HSE03 gives a substitutional N impurity at the C site (N<sub>C</sub>) in cubic Cr<sub>23</sub>C<sub>6</sub> (chromium carbide) (space group Fm-3m) (substitution level 1/6) a density of states within about 0.4 eV of the Fermi energy of 0.597 states/eV per atom.
rVV10 gives a substitutional As impurity at the Ta site (As<sub>Ta</sub>) (site 2 of 2) in 6R-tantalum disulphide (substitution level 1/8) a density of states within about 0.4 eV of the Fermi energy of 0.378 states/eV per atom.
DFT (PBEsol) predicts that a neutral interstitial C atom (C<sub>i</sub>) in trigonal Y<sub>3</sub>PtGa<sub>3</sub>Sn<sub>2</sub> intermetallic (space group P31m) (27 atoms/cell) has a density of states within about 0.4 eV of the Fermi energy of 0.416 states/eV per atom.
r2SCAN+D3(BJ)-ATM+SOC gives orthorhombic ordered Ta<sub>1.5</sub>Nb<sub>0.5</sub>Ru (space group Amm2) (remark: doubtful: the average over energy may be far from the value at the Fermi level itself, and can even change the other way) a density of states within about 0.4 eV of the Fermi energy of 0.779 states/eV per atom.